* ZrCl₃/D0_23-ZrAl₃(110) (Al-terminated): rev-vdW-DF2 shortest bond from adsorbate Zr to surface Zr 2.96 Å, shortest interfacial Zr–Al bond, adsorbate Zr to surface Al 3.04 Å, shortest interfacial Cl–Al bond, adsorbate Cl to surface Al 2.42 Å, longest intra-adsorbate Zr-Cl bond length 2.53 Å
* amorphous InGaZnO₄ with 6.9 OH/nm², band of the symmetric Si-O stretch of O bonded to Ga and Si (mixed with the Ga-O stretch of O bonded to Ga and Si; one mode per cell) at the reacting site after the step O-H* + O-SiH2(NHtBu)* → (O)2SiH2* + tBuNH2 (earlier: SiH2(NHtBu)2 binds at O-H and loses NHtBu as tBuNH2), supercell cross-section 1.2 nm²: rev-vdW-DF2 (remark: not checked against measurements; one small patch, and a learned potential made the glass; the product may have lower forms) IR band intensity per simulation cell (electric field along the surface normal) 95 km/mol
* dissociation step Ru(CH₂CHCHCH₂)(CO)₃(ad) → Ru(CO)₃(ad) + CH₂CHCHCH₂(ad) on Ru(0001) precovered with 1.9 × 10¹⁴ CH₂CHCHCH₂/cm², cell cross-section 1.59 nm^2: RPBE//rev-vdW-DF2 (remark: a ligand is bound by another atom than usual) energy barrier for the surface reaction from the adsorbed initial state 0.98 eV
* aluminum monophosphide (space group F-43m), substitutional Mg on the Al site at the Al-core 30° Shockley partial, Burgers vector 1/6⟨112⟩, line along ⟨110⟩, glide plane (111), core structure: glide set, with its core atoms paired along the line, one defect per 15.5 Å of line: r²SCAN nearest-neighbour distance of Mg in the bulk, charge state -1 2.48 Å, Löwdin partial charge of Mg in the bulk for the -1 charge state 1.45 e